When rhombohedral mercury tin sulfide HgSn₄S₅ (R-3m, #166) (fixed PbSn₄S₅ cell) is calculated with DFT (LDA), the DOS within ~0.2 eV of EF is 0.081 states/eV per atom.
When BaMgZn2Ga2 (P-3m1) is calculated with r2SCAN+SOC, the DOS within ~0.2 eV of EF is 0.420 states/eV per atom.
We ran HSEsol on hexagonal Y-Pd-Al compound YPd₂Al₃ (P6/mmm, #191) and found that its DOS within ~0.2 eV of EF is 0.336 states/eV per atom.
We ran r2SCAN-L on orthorhombic Mo-Ir-Cu compound Mo₃Ir₂Cu₃ (Amm2, #38) and found that its DOS within ~0.2 eV of EF is 1.007 states/eV per atom.
We ran DFT (LDA) on tetragonal Hf-Au-Al compound HfAu₅Al₄ (P4/mmm, #123) (fixed HfIr₅Al₄ cell) and found that its DOS within ~0.2 eV of EF is 0.351 states/eV per atom.
We ran HSEsol+SOC on C49 HfGe₂ and found that its DOS within ~0.2 eV of EF is 0.272 states/eV per atom.
We ran hybrid DFT (HSE06) on hexagonal Hf₄AlPC₂ (P-6m2, #187) (fixed Hf₄InPC₂ cell) and found that its DOS within ~0.2 eV of EF is 0.319 states/eV per atom.
When orthorhombic Fe-Ni compound FeNi₅ (Cmmm, #65) is calculated with hybrid DFT (HSE06), the DOS within ~0.2 eV of EF is 0.251 states/eV per atom, the spin polarization near the Fermi level is -27.27 % and the maximum atom-resolved spin moment is 3.511 μ_B.
We ran DFT (PBEsol) on tetragonal Ag-Pd-Cu-Sn compound AgPdCuSn (I-4m2, #119) and found that its DOS within ~0.2 eV of EF is 0.367 states/eV per atom, its Fermi velocity averaged over the Fermi surface is 8.845 10⁵ m/s, its shear modulus (VRH average) is 32.31 GPa, its isotropic Young's modulus in the Voigt–Reuss–Hill (VRH) scheme is 89.88 GPa, its elastic stiffness coefficient c11 is 158.8 GPa and its elastic stiffness coefficient c12 is 126.9 GPa.
When Mo4InC2As (P-6m2) (on the lattice of V4InC2As) is calculated with HSE12s, the DOS within ~0.2 eV of EF is 0.431 states/eV per atom.
When cubic yttrium oxide Y₄O (Pm-3m, #221) is calculated with DFT (PBEsol) (remark: doubtful), the DOS within ~0.2 eV of EF is 1.094 states/eV per atom.
When trigonal nickel copper antimonide NiCuSb₂ (P-3m1, #164) is calculated with DFT (LDA), the DOS within ~0.2 eV of EF is 0.370 states/eV per atom and the Fermi velocity averaged over the Fermi surface is 7.451 10⁵ m/s.
When rhombohedral silver calcium arsenide Ag₄CaAs₂ (R-3m, #166) is calculated with hybrid DFT (HSE06), the DOS within ~0.2 eV of EF is 0.048 states/eV per atom.
We ran DFT (LDA) on hexagonal lutetium tantalum nitride LuTaN₂ (P6₃/mmc, #194) and found that its DOS within ~0.2 eV of EF is 0.020 states/eV per atom.
We ran hybrid DFT (HSE06) on cubic Mg-Zr compound MgZr₃ (Pm-3m, #221) and found that its DOS within ~0.2 eV of EF is 0.809 states/eV per atom.
We ran MS-PBEl on trigonal Ga₃NAs₂ (P3m1, #156) (at p = 6 GPa) and found that its DOS within ~0.2 eV of EF is 0.086 states/eV per atom.